Simulation summary

PBE+D3(BJ) gives As₄Sn₃ in P6₃/m (remark: doubtful: it includes the strain energy of another functional's geometry) a formation energy of 0.2 eV atom⁻¹.
PBE+U gives Eu₂O₆TaTm in Fm3̄m a formation energy of -3.6 eV atom⁻¹.
DFT-PBE predicts that Co₂V in P3̄m1 has a formation energy of 0.1 eV atom⁻¹.
PET-OMAD-S (machine-learned potential) predicts that GePbCSn in P3m1 has a formation energy of 0.8 eV atom⁻¹.
DFT-PBE gives Co4V4Si7 in I4/mmm a formation energy of -0.6 eV atom⁻¹.
PBE+U predicts that Ag3Fe2TaO6 in C2/m has a formation energy of -1.5 eV atom⁻¹.
DFT-PBEsol gives Al₂HfPt in Pmc2₁ a formation energy of -0.5 eV atom⁻¹.
DFT-PBE predicts that AlIn₃O₆ in R3 has a formation energy of -1.8 eV atom⁻¹.
MACE-MPA-0 (machine-learned potential) gives SnZnO2 in Pm a formation energy of -1.3 eV atom⁻¹.
TPSS gives TaNb3As2P2 in Cm (remark: doubtful: it includes the strain energy of another functional's geometry) a formation energy of -0.8 eV atom⁻¹.
PET-OMat-S (machine-learned potential) predicts that Co₆CuFe₅Pt₂ in P4mm has a formation energy of 0.0 eV atom⁻¹.
DFT-r2SCAN predicts that GeSi₃ in Cm (remark: doubtful: it includes the strain energy of another functional's geometry) has a formation energy of 0.0 eV atom⁻¹.